First-principles data

formula	space group	theory	remark	result
VGe₂	P6₂22, no. 180	r²SCAN	-	magnon bandwidth 113 meV
ordered Mg₀.₇₅Hg₀.₂₅Cl₂	R-3m, no. 166	r2SCAN+rVV10	-	atomic volume 23.1 Å³/atom
WCrMn	Imma	r²SCAN	-	Mn-projected spin moment magnitude from a calculation with spin-orbit coupling 2.01 μ_B
MgCu₂O₄	Pbcm, no. 57	r²SCAN	-	CBM effective mass 1.00 m_0
SnTbGe	Cmcm, no. 63	r²SCAN	-	unscreened free-electron (Drude) plasma energy 5.23 eV; minimum unscreened plasma energy over polarizations 3.23 eV; lowest plasmon excitation energy 14.82 eV; plasmonic FOM (−Re ε/Im ε) at 633 nm 0.10; total solar absorptance of an opaque surface 41 %; T_lum (film thickness 10 nm) 28 %
V₂Te₃	R-3c, no. 167	r²SCAN	-	resistivity–mean free path product along the worst axis 50.9 ×10⁻¹⁶ Ω m²; degree of spin polarization of the current 23 %
TaFeSe₄	Pmn2₁, no. 31	r2SCAN+rVV10	-	N(EF) including spin-orbit coupling 0.17 per eV per atom
HgTl₃Rb₃Cl₈	R-3m, no. 166	r2SCAN+rVV10	-	mean net atomic charge of Rb from Bader analysis 0.86 e; mean net atomic charge of Tl from Bader analysis 0.74 e; mean net atomic charge of Hg from Bader analysis 0.96 e; mean net atomic charge of Cl from Bader analysis -0.72 e
Pm₂CePN₅	I4/mcm, no. 140	r²SCAN	-	minimum phosphorus–nitrogen bond distance d_min 1.64 Å; minimum promethium–nitrogen bond distance d_min 2.42 Å; minimum cerium–nitrogen bond distance d_min 2.66 Å
Cu₂NiSr₈	C2/m, no. 12	r2SCAN+rVV10	-	electronic DOS at the Fermi energy 0.60 per eV per atom
PtPd₃Ca₃	Cmcm, no. 63	r²SCAN	-	Ca-3d N(EF) per eV per Ca atom 0.23; Pd-4d N(EF) per eV per Pd atom 0.24; Pt-5d N(EF) per eV per Pt atom 0.39
TbPS	Pnma, no. 62	r²SCAN	4f levels left out	band-gap shift per unit pressure -22.8 meV/GPa; calculated dE_g/d ln V 1.99 eV; incompressibility K 87.5 GPa
NaPr2(SO4)2F3	C2/c	r²SCAN	-	mean net atomic charge of Na from Bader analysis 0.91 e; mean net atomic charge of Pr from Bader analysis 2.43 e; mean net atomic charge of S from Bader analysis 4.11 e; mean net atomic charge of O from Bader analysis -1.44 e; mean net atomic charge of F from Bader analysis -0.82 e
U₃CuK₂S₈	R3m, no. 160	HSE06	-	calculated min. direct gap 0.26 eV
Ca2Ag3Ga4Al	P-4m2	r²SCAN	-	absorptive part of the interband relative permittivity at 3 eV 12; absorptive part of the interband relative permittivity at 5 eV 4.8
Y4Rh3	I-43d	r²SCAN	-	enthalpy of formation -0.75 eV atom⁻¹